{"compound": "MnFe2ZnN", "space_group": "P4/mmm", "system": "neutral Mn-on-Zn antisite, 30-atom cell", "method": "HSE03", "net spin magnetization integrated over the cell [μ_B]": 55.4, "max. atomic spin moment m_s [μ_B]": 3.998}
{"compound": "cubic Y2O3", "space_group": "Ia-3", "system": "H substituting for O, 1 in 24", "method": "DFT (PBEsol)", "net spin magnetization integrated over the cell [μ_B]": 1, "max. atomic spin moment m_s [μ_B]": 0.057}
{"compound": "monoclinic Ga2AlPAs2", "space_group": "C2", "system": "neutral vacancy on the As sublattice (V_As) (site 3 of 4), 48-atom supercell", "method": "DFT (r2SCAN)", "net spin magnetization integrated over the cell [μ_B]": 1, "max. atomic spin moment m_s [μ_B]": 0.182}
{"compound": "xenotime-type ScAsO4", "system": "neutral vacancy on the As sublattice (V_As), 36-atom supercell", "method": "WC", "net spin magnetization integrated over the cell [μ_B]": 1, "max. atomic spin moment m_s [μ_B]": 0.436}
{"compound": "rhombohedral In2GaP3", "space_group": "R3", "system": "neutral vacancy on the Ga sublattice (V_Ga) (site 1 of 2), 24-atom supercell", "method": "HLE17", "remark": "doubtful: the moment doesn't fit the electron count, so bands are partly filled on this k-mesh", "net spin magnetization integrated over the cell [μ_B]": 2.627, "max. atomic spin moment m_s [μ_B]": 0.375}
{"compound": "tetragonal CuMnTe2", "space_group": "P-4m2", "system": "Cd dopant on a Mn site (Cd_Mn), with 25% cadmium", "method": "MS-B86bl", "remark": "doubtful: the smearing may have much effect on the result", "net spin magnetization integrated over the cell [μ_B]": 11.23}
{"compound": "scheelite-type SrMoO4", "space_group": "I41/a", "system": "Y substituting for Mo, 25% Y", "method": "PBEsol+SOC", "net spin magnetization integrated over the cell [μ_B]": 2.998, "max. atomic spin moment m_s [μ_B]": 0.624, "largest magnitude of the atomic orbital moment μ_L [μ_B]": 0.006}
{"compound": "tetragonal Cd2SnSe4", "space_group": "I-42m", "system": "Sb dopant on a Se site (Sb_Se), 1 out of 20", "method": "r²SCAN+rVV10", "net spin magnetization integrated over the cell [μ_B]": 1, "max. atomic spin moment m_s [μ_B]": 0.391}
{"compound": "Y2V2O7", "space_group": "C2/m", "system": "N substituting for O (site 3 of 3), 1 in 21", "method": "DFT (PBEsol)", "net spin magnetization integrated over the cell [μ_B]": 5, "max. atomic spin moment m_s [μ_B]": 0.908}
{"compound": "monoclinic Sn3PtS5Se3", "space_group": "Pm", "system": "N dopant on a S site (N_S) (site 1 of 5), 1 out of 10", "method": "rVV10", "remark": "doubtful: the moment doesn't fit the electron count, so bands are partly filled on this k-mesh", "net spin magnetization integrated over the cell [μ_B]": 0.852, "max. atomic spin moment m_s [μ_B]": 0.529}
{"compound": "Cu3V2O8", "space_group": "P21/c", "system": "S substituting for O (site 1 of 4), 1 in 16", "method": "r²SCAN+rVV10", "remark": "not the ground state", "net spin magnetization integrated over the cell [μ_B]": 6, "max. atomic spin moment m_s [μ_B]": 0.681}
{"compound": "rhombohedral GaAl6P7", "space_group": "R3", "system": "Ti dopant on an Al site (Ti_Al) (site 2 of 2), 1 out of 12", "method": "TASK", "net spin magnetization integrated over the cell [μ_B]": 1, "max. atomic spin moment m_s [μ_B]": 0.946}
{"compound": "orthorhombic AgCu2PS4", "space_group": "Pmn21", "system": "Te dopant on a Cu site (Te_Cu), 1 out of 8", "method": "DFT (r2SCAN)", "net spin magnetization integrated over the cell [μ_B]": 1, "max. atomic spin moment m_s [μ_B]": 0.230}
{"compound": "vacancy-ordered double perovskite Cs2TeCl6", "space_group": "Fm-3m", "system": "neutral Cl vacancy, 36-atom cell", "method": "DFT (r2SCAN)", "net spin magnetization integrated over the cell [μ_B]": 0.998, "max. atomic spin moment m_s [μ_B]": 0.374}
{"compound": "beta-MgMoO4", "space_group": "C2/m", "system": "Ge dopant on an O site (Ge_O) (site 2 of 5), 1 out of 32", "method": "DFT (r2SCAN)", "net spin magnetization integrated over the cell [μ_B]": 2}
{"compound": "trigonal Cs2NaIrCl6", "space_group": "P-3m1", "system": "O dopant on a Cl site (O_Cl), 1 out of 18", "method": "DFT (r2SCAN)", "net spin magnetization integrated over the cell [μ_B]": 1, "max. atomic spin moment m_s [μ_B]": 0.496}